Calculated properties

With r2SCAN meta-GGA, we obtain for As₂Ge₄HgSiSn₂ (I4̄m2, #119) a formation enthalpy of 0.03 eV atom⁻¹. Calculations on FeGe₇Mn₈N₁₆ (P2, #3) with r2SCAN meta-GGA yield a formation enthalpy of -0.38 eV atom⁻¹.